At the DFT-r2SCAN level, InO$_{4}$V in P2$_{1}$ shows a formation energy of -2.12 eV atom⁻¹.